At the r²SCAN+rVV10 with HSE06 band edges level, P3̄1c Ti₆O (101̄0)/Pmmn CrSBr (001) (remark: this method failed a lab check: a barrier's change between two metals on one substrate) shows an electron barrier of 0.308 eV and a hole barrier of 1.43 eV. According to r²SCAN+rVV10 with HSE06 band edges, a PtTe₂/WSSe van der Waals heterostructure (remark: this method failed a lab check: barrier for holes) has a hole barrier from the lower sheet into the upper of -0.678 eV. At the HSE06 + spin-orbit coupling level, the InAlP (In content 87.5%)/InGaAs (In content 43.75%) heterojunction, coherently strained to (110)-oriented In₀.₈₇₅Al₀.₁₂₅P shows an electron barrier from the first layer into the second of -0.431 eV, a hole barrier from the first layer into the second of -0.519 eV, a computed first layer's gap of 1.66 eV and a computed second layer's gap of 0.716 eV. At the r²SCAN+rVV10 level, a F4̄3m TiPtSn (100)/P2₁3 FeSi (100) junction, lattice match 2 shows a work of separation of 3.18 J/m², a shortest distance across of 2.35 Å and an interface dipole of -0.0801 eV. According to r²SCAN+rVV10 with HSE06 band edges, P-6m2 MoP(10-10) on Pmn21 Cu2CdGeS4(110) (remark: this method failed a lab check: a barrier's change between two metals on one substrate) has an electron barrier of 0.749 eV and a hole barrier of 0.949 eV. At the r²SCAN+rVV10 level, Im-3m Li(110) on Fm-3m Rh2P(111), fit 2 shows a work of separation of 2.22 J/m², a shortest distance across of 2.54 Å and a contact potential of -1.34 eV. At the r²SCAN+rVV10 level, a Pm3̄m MgPd (110)/Fm3̄m ScB₁₂ (110) junction shows a work of separation of 2.84 J/m², a shortest distance across of 2.17 Å and a contact potential of -0.946 eV. At the r²SCAN+rVV10 with HSE06 band edges level, As (0001)/MoSi₂N₄ monolayer (remark: this method failed a lab check: a barrier's change between two contacts, against spectra) shows an electron barrier of 0.871 eV and a hole barrier of 1.51 eV. According to r²SCAN+rVV10, a Fm3̄m TaN (100)/R3̄c AlF₃ (011̄2) junction has a shortest distance across of 2.10 Å and an interface dipole of -3.01 eV. According to HSE06 + spin-orbit coupling, In0.0625Al0.75Ga0.1875Sb/In0.25Ga0.75Sb on GaSb(110) has an electron barrier from the first layer into the second of -0.492 eV, a hole barrier from the first layer into the second of -0.369 eV, a computed first layer's gap of 1.29 eV and a computed second layer's gap of 0.428 eV. According to r²SCAN+rVV10 with HSE06 band edges, Fm-3m Ir(100) on Cmc21 K2Se3(010) (remark: this method failed a lab check: a barrier's change between two metals on one substrate) has an electron barrier of 0.193 eV and a hole barrier of 1.29 eV. At the r²SCAN+rVV10 level, a R3m BaTiO₃ (112̄0)/P4̄3m Cu₃VSe₄ (110) junction shows a work of separation of 0.889 J/m² and a shortest distance across of 1.90 Å. According to r²SCAN+rVV10 with HSE06 band edges, P63/mmc Zr(10-10) on Pmn21 Ag3PS4(110) (remark: this method failed a lab check: a barrier's change between two metals on one substrate) has an electron barrier of 1.13 eV and a hole barrier of 1.16 eV. According to r²SCAN+rVV10 with HSE06 band edges, an Amm2 BaTiO₃ (100)/Fm3̄m MgS (100) heterostructure has a valence offset (film less substrate) of -1.68 eV and a conduction offset (film less substrate) of -2.00 eV. According to r²SCAN+rVV10, I-42d CuAlTe2(110) on Fd-3m C(110) has a shortest distance across of 2.00 Å. According to r²SCAN+rVV10 with HSE06 band edges, P6₃/mmc Ti₂InN (0001)/Pnma SrCaSn (100) (remark: this method failed a lab check: a barrier's change between two metals on one substrate) has an electron barrier of 0.455 eV and a hole barrier of 0.164 eV.